Calculated properties

| compound | symmetry | functional | result |
|---|---|---|---|
| cesium zinc palladium fluoride (CsZnPdF6) | Imma | r²SCAN | ΔHf -2.26 eV atom⁻¹ |
| chromium hafnium nitride (CrHfN2) | I41/amd | r²SCAN | volume 10.6 Å3/atom |
| Sr-Pd-Bi compound SrPdBi | I41md | r2SCAN+rVV10 | reflectivity for light of wavelength 450 nm 40 %; reflectivity for light of wavelength 550 nm 41 %; reflectivity for light of wavelength 633 nm 48 %; reflectivity for light of wavelength 650 nm 47 % |
| Gd-Co-Ga compound Gd6Co2Ga | Immm | r²SCAN | Bader partial charge averaged over Gd sites 0.88 e; Bader partial charge averaged over Co sites -1.66 e; Bader partial charge averaged over Ga sites -1.95 e |
| zincblende cobaltous oxide | - | HSE | calculated bandgap energy 2.36 eV |
| samarium rhodium boride (SmRh4B4) | P42/nmc | r²SCAN | per-atom electron population of the occupied Sm(5d) states 2.0; band center ε_5d − EF of occupied Sm states -3.55 eV; per-atom electron population of the occupied Rh(4d) states 8.1; band center ε_4d − EF of occupied Rh states -3.51 eV; per-atom electron population of the occupied B(2p) states 2.4; band center ε_2p − EF of occupied B states -4.64 eV |
| Ba-Rh-Pd compound Ba3RhPd | P21/m | r²SCAN | shortest Rh–Rh bond length 2.49 Å; distance between the nearest barium and rhodium atoms 3.07 Å; distance between the nearest barium and palladium atoms 3.28 Å |
| BaThSb2 | R-3m | r2SCAN+rVV10 | ΔHf -1.26 eV atom⁻¹ |